First-principles data

Q: What does r²SCAN give for the (010) face of orthorhombic Au2Se4SnSr [I222, #23] (7.9 Å film)?
A: The electron affinity is 4.18 eV.

Q: What does HSE give for the (100) face of tetragonal AgAu3 [I4/mmm, #139] (8.1 Å film)?
A: The work function is 4.67 eV.

Task: estimate the GGA-PBEsol result for orthorhombic Ag4MgS8Si2Zn [Amm2, #38] (remark: doubtful).
Answer: hole mass (harmonic mean over directions) 1.045 m_e

Task: estimate the GGA-PBEsol result for orthorhombic FeGaGe [Fddd, #70].
Answer: density of states within about 0.4 eV of the Fermi level 0.500 states/eV per atom, spin polarisation near the Fermi level -21.93 % and largest spin moment on one atom 1.196 μB

Task: estimate the GGA-PBEsol result for neutral interstitial Ne (Ne_{i}) in hexagonal Ge3Hf3Ta2 [P63/mcm, #193] (32-atom cell).
Answer: density of states within about 0.4 eV of the Fermi level 0.517 states/eV per atom

Task: estimate the HISS result for a 2D slab of monoclinic MnTe6Ti2 [C2/m, #12] (1 layer).
Answer: magnetic moment 0.39 μB/atom

Task: estimate the GGA-PBEsol result for a neutral Zr vacancy (V_{Zr}) (13-fold site) in trigonal RuTe2Zr6 [P31m, #157] (27-atom cell).
Answer: density of states within about 0.4 eV of the Fermi level 0.848 states/eV per atom

Q: What does DFT-LDA give for Hf3ZrTi2N6 [P4/mmm]?
A: The density of states within about 0.4 eV of the Fermi level is 0.392 states/eV per atom.

Task: estimate the HSE result for monoclinic AgCrCs2CuTe4 [Cm, #8].
Answer: formation energy -0.62 eV/atom

Q: What does r²SCAN give for the (100) face of orthorhombic MgS2TeZn2 [Imm2, #44] (6.0 Å film)?
A: The ionization potential is 5.39 eV.

Task: estimate the PBEsol+DMFT result for a neutral Hf-on-Fe antisite in HfFeIn5 [Pmmm] (28-atom cell).
Answer: largest lasting moment of a d shell in the paramagnet 1.654 μB and largest instantaneous moment of a d shell 2.169 μB

Task: estimate the MS2 result for rhombohedral Br6CaLiMgNa [R3, #146] (remark: doubtful: it includes the strain energy of another functional's geometry).
Answer: energy of mixing from Li2CaMgBr6 and Na2CaMgBr6 in the R3 structure 6.928 meV/atom

Q: What does GGA-PBEsol give for Hg substituting for Ag (Hg_{Ag}) in tetragonal AgPPd5 [P4/mmm, #123] (1 in 4)?
A: The substitution energy is -0.67 eV.

Task: estimate the rVV10 result for a neutral Pb vacancy (V_{Pb}) (next to 5 S) in monoclinic Pb6S4SeTe [Cm, #8] (36-atom cell, from the pure elements).
Answer: formation energy 2.62 eV

Q: What does DFT-LDA give for a (100) thin film of CoRh2Se6 (about 9 Å thick (on the ordered crystal's own axes), with Te for the outermost Se) (remark: doubtful: the average over energy may be far from the value at the Fermi level itself, and can even change the other way)?
A: The density of states within about 0.2 eV of the Fermi level is 0.644 states/eV per atom.

Task: estimate the GGA-PBEsol result for Sb substituting for Te (Sb_{Te}) in trigonal Cs6OTe2 [P-3, #147] (1 in 6).
Answer: largest spin moment on one atom 0.257 μB